Calculated properties

Within HSE06-D3(BJ) on r2SCAN+rVV10 geometries, a bilayer of H-WSTe (S-W-Te from the bottom) on H-WSTe (Te-W-S from the bottom) in AbA BcB stacking (sites lettered from the bottom, anions in capitals) (remark: not checked against measurements) is found to have a potential step (top vacuum minus bottom vacuum) of -70.3 mV.

an antiparallel bilayer of CdI2-type ZnBr2 on SnSe2 in AbC CbA stacking (sites lettered from the bottom, anions in capitals, strained to a common lattice) was studied in HSE06-D3(BJ) on r2SCAN+rVV10 geometries (remark: not checked against measurements), where its potential step (top vacuum minus bottom vacuum) equals 37.9 mV.

Within HSE06-D3(BJ) on r2SCAN+rVV10 geometries, a parallel bilayer of H-WTe2 on SnS2 in AbC CaC stacking (sites lettered from the bottom, anions in capitals, strained to a common lattice) (remark: not checked against measurements; rough at this method's coarser settings) is found to have a potential step (top vacuum minus bottom vacuum) of -15.6 mV.

Within optB86b-vdW, a bilayer of PtSSe (S-Pt-Se from the bottom) on PtS2 midway between AbC AbC and AbC BcA stacking (sites lettered from the bottom, anions in capitals, strained to a common lattice) (remark: not checked against measurements) is found to have a potential step (top vacuum minus bottom vacuum) of 695.4 mV.

a parallel bilayer of MgBr2 on ZrSe2 in AbC CaB stacking (sites lettered from the bottom, anions in capitals, strained to a common lattice) was studied in optB86b-vdW (remark: not checked against measurements), where its potential step (top vacuum minus bottom vacuum) equals 135.6 mV.

a SnSSe (S-Sn-Se from the bottom) on SnS2 bilayer in AbC AbC stacking (sites lettered from the bottom, anions in capitals, strained to a common lattice) was studied in rev-vdW-DF2 (remark: not checked against measurements), where its potential step (top vacuum minus bottom vacuum) equals 330.9 mV, its interlayer shear mode frequency in the rigid-layer approximation equals 21.7 cm^-1 and its rigid-layer breathing mode frequency equals 30.6 cm^-1.

Within rev-vdW-DF2, HfSSe (S-Hf-Se from the top) on ZrS2 halfway between AbC AcB and AbC BaC stacking (sites lettered from the bottom, anions in capitals, strained to a common lattice) (remark: not checked against measurements) is found to have a potential step (top vacuum minus bottom vacuum) of 53.0 mV.

Within optB86b-vdW, ZrSSe (Se-Zr-S from the top) on PtSe2 halfway between AbC AcB and AbC BaC stacking (sites lettered from the bottom, anions in capitals, strained to a common lattice) (remark: not checked against measurements) is found to have a potential step (top vacuum minus bottom vacuum) of -25.7 mV.

a parallel bilayer of H-WTe2 on GaS in AbbA AbA stacking (sites lettered from the bottom, anions in capitals, strained to a common lattice) was studied in rev-vdW-DF2 (remark: not checked against measurements), where its potential step (top vacuum minus bottom vacuum) equals 4.2 mV.

Within HSE06-D3(BJ) on r2SCAN+rVV10 geometries, an antiparallel bilayer of MgCl2 on PtS2 in AbC CbA stacking (sites lettered from the bottom, anions in capitals, strained to a common lattice) (remark: not checked against measurements) is found to have a potential step (top vacuum minus bottom vacuum) of 50.5 mV.

Within HSE06-D3(BJ) on r2SCAN+rVV10 geometries, a bilayer of GaSe-type GaInSe2 (Se-In-Ga-Se from the bottom) on SnSe2 in AbC CaaC stacking (sites lettered from the bottom, anions in capitals, strained to a common lattice) (remark: not checked against measurements) is found to have a potential step (top vacuum minus bottom vacuum) of 272.5 mV.

a bilayer of GaSe-type Ga2SSe (S-Ga-Ga-Se from the bottom) midway between AbbA BaaB and AbbA CbbC stacking (sites lettered from the bottom, anions in capitals) was studied in optB86b-vdW (remark: not checked against measurements), where its potential step (top vacuum minus bottom vacuum) equals 503.3 mV.

Within optB86b-vdW, a parallel bilayer of CdI2-type ZnBr2 on ZrSe2 in AbC AbC stacking (sites lettered from the bottom, anions in capitals, strained to a common lattice) (remark: not checked against measurements) is found to have a potential step (top vacuum minus bottom vacuum) of 115.5 mV, an interlayer shear mode frequency in the rigid-layer approximation of 15.8 cm^-1 and a rigid-layer breathing mode frequency of 30.4 cm^-1.

a bilayer of ZrSSe (S-Zr-Se from the bottom) on SnSe2 midway between AbC AcB and AbC BaC stacking (sites lettered from the bottom, anions in capitals, strained to a common lattice) was studied in rev-vdW-DF2 (remark: not checked against measurements), where its potential step (top vacuum minus bottom vacuum) equals -110.3 mV.

HfSSe (Se-Hf-S from the top) on HfS2 in the AbC BcA stacking (sites lettered from the bottom, anions in capitals, strained to a common lattice) was studied in rev-vdW-DF2 (remark: not checked against measurements), where its potential step (top vacuum minus bottom vacuum) equals -5.4 mV, its interlayer shear mode frequency in the rigid-layer approximation equals 9.5 cm^-1 and its rigid-layer breathing mode frequency equals 29.3 cm^-1.

Within HSE06-D3(BJ) on r2SCAN+rVV10 geometries, a bilayer of boron phosphide on MoSSe (Se-Mo-S from the bottom) in AbA Cb stacking (sites lettered from the bottom, anions in capitals, strained to a common lattice) (remark: not checked against measurements) is found to have a potential step (top vacuum minus bottom vacuum) of -550.4 mV.

Within HSE06-D3(BJ) on r2SCAN+rVV10 geometries, a bilayer of BiTeI (Te-Bi-I from the bottom) midway between AbC AcB and AbC BaC stacking (sites lettered from the bottom, anions in capitals) (remark: not checked against measurements) is found to have a potential step (top vacuum minus bottom vacuum) of -898.7 mV.